r2SCAN meta-GGA gives the cesium plutonium oxide Cs4Pu3O12 [Immm] a volume of 21 Å³ per atom.

self-consistent phonons (a learned potential corrected by PBEsol, on DFT's structure as the potential relaxed it when warm) gives cubic cesium lead chloride [Pm-3m] (temperature: 500) a temperature from which it is stable by SCPH in a potential corrected to PBEsol of 590 K and an anharmonicity σ, without zero-point motion, at 500 K by SCPH in a potential corrected to PBEsol of 0.62.